Calculated properties

r2SCAN gives Cs3Sr2NpO6 (C2/m) an effective mass of holes at 9° to the bc-plane normal of 28 m₀ and a m_h* along b of 30 m₀.
r2SCAN+rVV10 predicts that C18H32Cl2N12O4Zn (P-1) has a m* of holes at 6° from the a-axis of 8.9 m₀, a hole effective mass m_h* at 11° from the b* axis of 17 m₀ and an effective hole mass along a direction tilted 8° from the normal to the a–b plane of 26 m₀.
r2SCAN+U predicts that AgCoRhF6 (P312) has a m* of holes parallel to the (001) plane of 7.3 m₀ and an effective hole mass along the crystallographic c axis of 2.6 m₀.
r2SCAN predicts that K2AcPuO6 (P21/c) has a hole effective mass along a direction 14° from [10−1] of 1.8 m₀, a hole effective mass along a direction 21° from [101] of 1.9 m₀ and a m_h* along b of 2.1 m₀.
r2SCAN+rVV10 gives CuAsTe2 (Pnma) a m_h* along b of 0.34 m₀, an effective hole mass along the crystallographic c axis of 0.74 m₀ and a hole mass along the a-axis of 1.9 m₀.
r2SCAN predicts that Gd(SeO4)Cl (C2/m) has an effective hole mass along the crystallographic c axis of 0.54 m₀.
r2SCAN+rVV10 gives Be2BrCl3 (Cm) a hole effective mass at 18° from the c axis of 4.0 m₀, a m_h* along b of 5.1 m₀ and an effective mass of holes at 18° to the bc-plane normal of 8.9 m₀.
r2SCAN+rVV10 gives Ba4PbCl10 (R-3m) a m* of holes parallel to the (001) plane of 3.6 m₀.